We ran r2SCAN on r2SCAN+rVV10 geometries on a surface Hf atom (bonded to 6 O, and to O of the adsorbate; 2.0 Å below the adsorbate-free surface's top heavy atom) beside intact adsorbed MeOH on HfO₂(1̄11) (monoclinic, hydroxylated, 2.3 terminal OH + 2.3 bridging OH + 2.3 H₂O per nm²) (0.76 nm⁻² coverage) and found that its ground-state q_Bader(Hf) is 2.67 e and its Bader charge of Hf with the core hole (hole charge included) is 2.82 e.